{"formula": "CdSn2GeSe4", "sg": "R3m", "xc": "r²SCAN", "net magnetization [μ_B/atom]": 0.00}
{"formula": "Cs2HgSnTe4", "sg": "Fddd", "xc": "r2SCAN+rVV10", "net magnetization [μ_B/atom]": 0.00}
{"formula": "trigonal As2MgO6", "sg": "P-31m, #162", "case": "temperature: 300, grain: 20", "xc": "r²SCAN", "c-axis phonon thermal conductivity κph at room temperature (Boltzmann transport equation, r²SCAN meta-GGA) [W m-1 K-1]": 9.31}
{"formula": "tetragonal Ag2HgSiTe4", "sg": "I-4, #82", "xc": "r²SCAN", "E_form [eV/atom]": -0.14}
{"formula": "monoclinic Be4MgS5(101)", "sg": "P21, #4", "xc": "r2SCAN+rVV10", "surface energy σ [J m-2]": 0.73}
{"formula": "monoclinic O8Pt3Sn", "sg": "P21/c, #14", "case": "temperature: 900, bands: hse06, carriers: electrons, doping: 19", "xc": "strained cells' stresses (r2SCAN)", "input longitudinal modulus for the AMSET calculation [GPa]": 351}
{"formula": "tetragonal CNZr2", "sg": "P4/mmm, #123", "xc": "r²SCAN", "bulk modulus B [GPa]": 249}
{"formula": "PbSn2GeTe4", "sg": "Cm", "case": "temperature: 600, bands: hse06, doping: 19", "xc": "r2SCAN's bands fitted to HSE06's (with spin-orbit coupling)", "HSE06+SOC band gap of the bands used (negative for band overlap) [eV]": 0.41}